Calculated properties

compound	symmetry	case	theory	remark	smallest-magnitude principal value of the ¹⁷O hyperfine tensor [MHz]	oxygen-17 hyperfine interaction tensor eigenvalue with the middle absolute value [MHz]	largest-magnitude principal value of the ¹⁷O hyperfine tensor [MHz]	core contribution to the ¹⁷O Fermi contact term [MHz]
α-quartz SiO2	P3221	N on O's site next to P on Si's site, charge -1, spin 1/2, about C1 symmetry, nucleus: O with 1 Si at 1.60 Å and 1 P at 1.71 Å, 1.71 Å from the atom with the most spin	HSE06 hybrid DFT	this charge is never the stable one	-84.0	-85.7	-172	22.4